DFT-r2SCAN gives zinc-doped GaAlAs2 (P-4m2) containing 3.4×10²⁰ cm⁻³ of substitutional Zn_Al (3.12% of that sublattice) (chemically ordered alloy, periodic neutral impurities, r2SCAN lattice of the undoped host) (remark: not checked against measurements) a change in the hole Fermi energy due to spin-orbit coupling (measured down from the valence band edge, rigid-band undoped host, same hole count) of 0.074 eV.
DFT-r2SCAN predicts that In:CdS in the wurtzite (P6₃mc) structure at [In] = 2.8×10²⁰ cm⁻³, i.e. 1.39% of the Cd sites (periodic dopants (q = 0), undoped r2SCAN+rVV10 cell) (remark: not checked against measurements) has a spin-orbit-induced change in the band-filling energy E_F − E_c of the undoped host at equivalent rigid-band electron doping of -0.001 eV.
r²SCAN on r²SCAN+rVV10 geometries gives Sb-doped 2H-MoTe2 (P63/mmc) with 2.08% of Te sites substituted (5.4×10²⁰ cm⁻³) (layered bulk crystal, periodically repeated neutral dopants, lattice parameters fixed at the undoped r2SCAN+rVV10 values) (remark: not checked against measurements) a change in the hole Fermi energy due to spin-orbit coupling (measured down from the valence band edge, rigid-band undoped host, same hole count) of -0.018 eV.
DFT-r2SCAN gives wurtzite CdSe (P63mc) with I on 6.25% of the Se sites (1.1×10²¹ cm⁻³) (periodic array of neutral dopants, at the undoped r2SCAN+rVV10 lattice) (remark: not checked against measurements) a spin-orbit-induced change in the band-filling energy E_F − E_c of the undoped host at equivalent rigid-band electron doping of 0.001 eV.
DFT-r2SCAN predicts that Zr-doped α-Ga2O3 (R-3c) with 3.12% of the Ga sites substituted (1.3×10²¹ cm⁻³) (periodically repeated neutral dopants, lattice constants fixed at the undoped r2SCAN values) (remark: not checked against measurements) has a spin-orbit-induced change in the band-filling energy E_F − E_c of the undoped host at equivalent rigid-band electron doping of 0.000 eV.